Computed values

Calculations on a carbon vacancy close to the interface between a SiO₂ overlayer and 4H-SiC(1-100) (0.2 Å into the 4H-SiC from interface 1, at a site bonded to 1 O + 3 Si) with HSE06 (remark: one site in one model; the defect moves or rebonds away from this site; its rebonding leaves an atom further out short of a bond; not converged with the cell's size; this method missed its lab check) yield an effective correlation energy U (charge -1) of -0.05 eV.